DFT results

With r2SCAN+rVV10, we obtain for bismuth oxyfluoride (001) on a titanium cobalt antimonide (100) substrate a work of separation of 1.02 J/m², a shortest distance across of 2.05 Å and an interface dipole of -0.10 eV.

With r2SCAN+rVV10 with HSE06 band edges, we obtain for Pm-3m CoGa(110) on R-3m BaSiF6(11-20) (remark: this method failed a lab check: a barrier's change between two metals on one substrate) an electron barrier of 4.11 eV and a hole barrier of 6.20 eV.

Calculations on the 1L hafnium disulfide/lead(110) interface with r2SCAN+rVV10 with HSE06 band edges (remark: this method failed a lab check: a barrier's change between two contacts, against spectra) yield an electron barrier of 0.245 eV and a hole barrier of 1.808 eV.

Calculations on barium titanate/potassium tantalate, strained to KTaO3 (001) with a dielectric-dependent hybrid + SOC (remark: this method failed a lab check: barrier for electrons) yield an electron barrier from the first layer into the second of 0.214 eV.

With r2SCAN+rVV10, we obtain for the La-terminated lanthanum oxyorthosilicate (010) (X1 oxyorthosilicate structure)/copper(111) interface a spacing of 1.91 Å.

Calculations on P63/mmc Ru(10-11) on Pnnm CaCl2(010) with r2SCAN+rVV10 with HSE06 band edges (remark: this method failed a lab check: a barrier's change between two metals on one substrate) yield an electron barrier of 3.26 eV and a hole barrier of 3.78 eV.

With r2SCAN+rVV10, we obtain for I4/mcm Ta5Si3(110) on Fm-3m Ni(110) a work of separation of 5.51 J/m², a shortest distance across of 2.24 Å and a contact potential of -0.26 eV.

Calculations on the yttrium orthosilicate (001) (X2 oxyorthosilicate structure)/tungsten(110) interface with r2SCAN+rVV10 with HSE06 band edges yield an electron barrier of 2.98 eV.

With r2SCAN+rVV10, we obtain for the magnesium silicon nitride (010) (β-NaFeO2 structure)/nickel(001) interface (remark: this method failed its lab check) a work of separation of 2.31 J/m², a work of adhesion (at most twice the metal's surface energy) of 2.31 J/m² and a contact angle of 102 degrees.

Calculations on tantalum nitride (10-10) (P-6m2) on a boron subphosphide (10-11) substrate with r2SCAN+rVV10 yield a shortest distance across of 1.54 Å and an interface dipole of 0.78 eV.

Calculations on Fm-3m CeO2(111) on Fd-3m Si(111) with r2SCAN+rVV10 yield a shortest distance across of 1.66 Å.

With r2SCAN+rVV10 with HSE06 band edges, we obtain for a vanadium aluminum carbide (0001)/rubidium hexachloroplatinate (111) Schottky contact (remark: this method failed a lab check: a barrier's change between two metals on one substrate) an electron barrier of 0.99 eV and a hole barrier of 2.02 eV.

With r2SCAN+rVV10, we obtain for the zirconia(101) (tetragonal zirconia structure)/bismuth(0001) interface (remark: this method failed a lab check: a work of adhesion's change between two substrates) a work of separation of 0.33 J/m², a work of adhesion (at most twice the metal's surface energy) of 0.33 J/m² and a contact angle of 86 degrees.

Calculations on a ditungsten carbide (101)/RbErO2(0001) Schottky contact with r2SCAN+rVV10 with HSE06 band edges (remark: this method failed a lab check: a barrier's change between two metals on one substrate; 4f levels left out) yield an electron barrier of 4.35 eV and a hole barrier of 0.74 eV.

Calculations on a lanthanum tristannide/germanium(111) Schottky junction with r2SCAN with HSE06 band edges (remark: this method failed its lab check) yield an electron barrier of 0.45 eV and a hole barrier of 0.20 eV.

Calculations on a HfRh3/AlGaAs2(001) Schottky junction with r2SCAN with HSE06 band edges (remark: this method failed its lab check) yield an electron barrier of 0.80 eV and a hole barrier of 0.94 eV.